Simulation summary

Q: What does hybrid DFT (HSE06) give for V_Ge in Ge-I (at the measured lattice, charge -3, spin 1/2, about C1 symmetry, nucleus: Ge with 3 Ge at 2.49 to 2.54 Å, 3.19 Å from the atom with the most spin) (remark: probably depends on the cell's size; sensitive to the k-mesh; the isotropic part lacks core polarization)?
A: The a_iso(⁷³Ge) is -144 MHz and the uniaxial part (A∥ − A_iso)/2 of the Ge-73 hyperfine tensor is -4.97 MHz.